When a substitutional vanadium impurity at the C site in 4H-SiC (space group P6$_{3}$mc) (4H polytype, quasi-cubic (k) C site, charge +3, V relaxed off the site, like an interstitial beside a vacancy, no free-carrier scattering, 1e20 defects/cm³) is calculated with PBEsol (partly with r²SCAN force constants) + T-matrix and Boltzmann transport (remark: the same calculation in r2SCAN missed its lab check on dopants that give free carriers; from a small supercell, whose images affect the defect strongly), the mode-averaged phonon scattering rate at 2 THz due solely to defect-induced mass disorder is 0.17 ns⁻¹, the mode-averaged phonon scattering rate at 3 THz due solely to defect-induced mass disorder is 1.0 ns⁻¹, the mode-averaged phonon scattering rate at 4 THz due solely to defect-induced mass disorder is 4.3 ns⁻¹, the mode-averaged phonon scattering rate at 6 THz due solely to defect-induced mass disorder is 55 ns⁻¹, the mode-averaged phonon scattering rate at 8 THz due solely to defect-induced mass disorder is 89 ns⁻¹ and the mode-averaged phonon scattering rate at 12 THz due solely to defect-induced mass disorder is 42 ns⁻¹.